O vacancy close to the Si(001)/SiO2 interface, 0.0 Å into the Si from interface 1, total charge 0, reaction: Si-Si + NH3 → Si-NH2 + H-Si by HISS (remark: one path at one site in one model; the bonds that change differ from those named; may include a change elsewhere in the stack; more than one step, with one saddle converged; not checked against measurements) => energy at the top of the minimum-energy path relative to the unreacted neutral site and isolated NH3 1.91 eV